Li2MgZnN2 (space group P-4m2) / HSE / calculated least direct gap: 2.78 eV / density: 3.70 g/cm³ / energy above competing phases: 2 meV/atom
MgCdS2 (space group Pmc21) / HSE / calculated least direct gap: 3.29 eV / calculated band gap with spin-orbit coupling: 3.28 eV
HgS2 (space group Pbca) / HSE / calculated least direct gap: 2.01 eV / calculated band gap with spin-orbit coupling: 1.72 eV / density: 5.68 g/cm³ / energy above competing phases: 103 meV/atom
LiSrP (space group P6<sub>3</sub>/mmc) / HSE / calculated least direct gap: 2.18 eV
ABW-type RbAlSiO<sub>4</sub> / HSE / calculated least direct gap: 6.25 eV / calculated band gap with spin-orbit coupling: 6.25 eV
β-GaS (space group P63/mmc) / HSE / calculated least direct gap: 2.57 eV [experiment: smallest direct gap 3.05 eV (hexagonal)]
MgHgF4 (space group P21/c) / HSE / calculated least direct gap: 4.36 eV
Cd4Se3S (space group Pmn21) / HSE06+D3 / calculated least direct gap: 1.78 eV / calculated band gap with spin-orbit coupling: 1.67 eV / density: 5.55 g/cm³ / energy above competing phases: 3 meV/atom
nickelous sulfate (NiSO<sub>4</sub>) (space group Cmcm) / HSE / calculated least direct gap: 5.28 eV
BiInTe (space group Pnma) / HSE / calculated least direct gap: 1.07 eV / calculated band gap with spin-orbit coupling: 0.52 eV / density: 6.94 g/cm³ / energy above competing phases: -3 meV/atom
Na<sub>2</sub>Ni(C<sub>3</sub>H<sub>2</sub>O<sub>3</sub>N<sub>3</sub>)<sub>4</sub>·6H<sub>2</sub>O (space group P-1) / HSE / calculated least direct gap: 4.82 eV
Ba<sub>3</sub>ZnO<sub>4</sub> (space group Pnma) / HSE / calculated least direct gap: 4.36 eV / calculated band gap with spin-orbit coupling: 4.36 eV / density: 6.27 g/cm³ / energy above competing phases: 96 meV/atom